Computed values

Calculations on CsTlNi₂Cr₃O₁₂ (P2₁3) (temperature: 300) with r2SCAN+U yield a four-phonon scattering fraction for heat-carrying modes at 300 K from the Boltzmann transport equation with r2SCAN+U of 29.4 % and a phonon mean free path at 50% cumulative lattice thermal conductivity at 300 K (BTE, r2SCAN+U) of 0.7 nm.
Calculations on Cs₃Cu₅O₄ (P2₁) with r2SCAN+U yield a four-phonon scattering fraction for heat-carrying modes at 300 K from the Boltzmann transport equation with r2SCAN+U of 15.4 %.
Calculations on Ba₂VWO₆ (Fm3̄m) (temperature: 300) with r2SCAN+U yield a four-phonon scattering fraction for heat-carrying modes at 300 K from the Boltzmann transport equation with r2SCAN+U of 5.0 % and a phonon mean free path at 50% cumulative lattice thermal conductivity at 300 K (BTE, r2SCAN+U) of 50.3 nm.
Calculations on NiPtO₃ (R3̄) (temperature: 300) with r2SCAN+U yield a four-phonon scattering fraction for heat-carrying modes at 300 K from the Boltzmann transport equation with r2SCAN+U of 4.2 % and a phonon mean free path at 50% cumulative lattice thermal conductivity at 300 K (BTE, r2SCAN+U) of 130.6 nm.
Calculations on NaPb₂Mg₂V₃O₁₂ (I4₁/acd) (temperature: 300) with r2SCAN+U yield a four-phonon scattering fraction for heat-carrying modes at 300 K from the Boltzmann transport equation with r2SCAN+U of 18.2 % and a phonon mean free path at 50% cumulative lattice thermal conductivity at 300 K (BTE, r2SCAN+U) of 2.6 nm.
With r2SCAN+U, we obtain for NiTiGe2O7 (P1) (temperature: 300) a four-phonon scattering fraction for heat-carrying modes at 300 K from the Boltzmann transport equation with r2SCAN+U of 12.0 % and a phonon mean free path at 50% cumulative lattice thermal conductivity at 300 K (BTE, r2SCAN+U) of 34.0 nm.
With r2SCAN+U, we obtain for Mn₄B₆O₁₃ (I4̄3m) (temperature: 300) a four-phonon scattering fraction for heat-carrying modes at 300 K from the Boltzmann transport equation with r2SCAN+U of 4.7 %.
With r2SCAN+U, we obtain for CuBeO₂ (P4₂/mmc) (temperature: 300) a four-phonon scattering fraction for heat-carrying modes at 300 K from the Boltzmann transport equation with r2SCAN+U of 4.1 % and a phonon mean free path at 50% cumulative lattice thermal conductivity at 300 K (BTE, r2SCAN+U) of 65.1 nm.
With r2SCAN+U, we obtain for Ca₂Tm₂Cu₅O₁₀ (P2₁/c) (temperature: 300) a four-phonon scattering fraction for heat-carrying modes at 300 K from the Boltzmann transport equation with r2SCAN+U of 10.4 % and a phonon mean free path at 50% cumulative lattice thermal conductivity at 300 K (BTE, r2SCAN+U) of 23.3 nm.
Calculations on MnV₅Cl₁₂ (P3̄m1) with r2SCAN+U+rVV10 yield a four-phonon scattering fraction for heat-carrying modes at 300 K from the Boltzmann transport equation with r2SCAN+U of 7.0 % and a phonon mean free path at 50% cumulative lattice thermal conductivity at 300 K (BTE, r2SCAN+U) of 57.2 nm.
Calculations on HfMoO₄ (C2/m) (temperature: 300) with r2SCAN+U yield a four-phonon scattering fraction for heat-carrying modes at 300 K from the Boltzmann transport equation with r2SCAN+U of 4.5 % and a phonon mean free path at 50% cumulative lattice thermal conductivity at 300 K (BTE, r2SCAN+U) of 47.0 nm.
With r2SCAN+U, we obtain for Zn₂W₃O₈ (R3̄m) a four-phonon scattering fraction for heat-carrying modes at 300 K from the Boltzmann transport equation with r2SCAN+U of 4.2 %.